Calculated properties

PBE predicts that hexagonal HgCuLuSe3 [#186] has an energy of formation of -0.8 eV/atom.
r2SCAN gives cubic AlReLu2 [#225] an energy of formation of -0.2 eV/atom.
As measured, CaCl2O4 (phase not stated) has a formation enthalpy of -162.1 kcal/mol (298 K). r²SCAN+rVV10 predicts that monoclinic CaCl2O4 [#12] has an energy of formation of -0.9 eV/atom.
As measured, MgS (Fm-3m) has a formation enthalpy of -79.4 kcal/mol (298 K). r²SCAN+rVV10 gives wurtzite MgS [#186] an energy of formation of -1.6 eV/atom.
r²SCAN+rVV10 predicts that wurtz-stannite CdCu2SiSe4 has an energy of formation of -0.5 eV/atom.
r²SCAN+rVV10 gives hexagonal MoPo2Se2 [#187] an energy of formation of -0.3 eV/atom.
r2SCAN gives Cs4(N3)3Br [P42/mmc] an energy of formation of -0.5 eV/atom.
r2SCAN gives tetragonal Cu8P [#139] an energy of formation of 0.0 eV/atom.
r²SCAN+rVV10 predicts that tetragonal Li12NaKS7 [#107] has an energy of formation of -1.5 eV/atom.
r²SCAN+rVV10 gives monoclinic LaKGeSe4 [#4] an energy of formation of -1.4 eV/atom.
r2SCAN predicts that tetragonal PtRh4NiHf2 [#123] has an energy of formation of -0.8 eV/atom.
r2SCAN gives tetragonal Rh3MnP [#129] an energy of formation of -0.6 eV/atom.
PBEsol predicts that gamma-VH2 has an energy of formation of -0.3 eV/atom.
r2SCAN predicts that orthorhombic ScLaSrO4 [#63] has an energy of formation of -3.1 eV/atom.
r2SCAN gives tetragonal Al2Re [#139] an energy of formation of -0.3 eV/atom.
r²SCAN+rVV10 predicts that Tl2Ge2Te3 [C2] has an energy of formation of -0.1 eV/atom.
r²SCAN+rVV10 predicts that trigonal SnTl2F6 [#164] has an energy of formation of -2.5 eV/atom.
In the lab, MgH2 (rutile type, P42/mnm) shows a formation enthalpy of -74.5 kJ/mol (298 K). r2SCAN predicts that rhombohedral MgH2 [#146] has an energy of formation of -0.2 eV/atom.
r²SCAN+rVV10 gives monoclinic Pb2GeS3 [#11] an energy of formation of -0.5 eV/atom.
r²SCAN+rVV10 predicts that orthorhombic AuTe2Br [#63] has an energy of formation of -0.2 eV/atom.
r2SCAN gives Y4Pt3Si [Pmn21] an energy of formation of -1.2 eV/atom.
r2SCAN gives ScPSO7 [P1] an energy of formation of -2.4 eV/atom.
r2SCAN gives hexagonal InPt2Sb [#187] an energy of formation of -0.6 eV/atom.
r2SCAN predicts that trigonal MgLaNaH6 [#156] has an energy of formation of -0.4 eV/atom.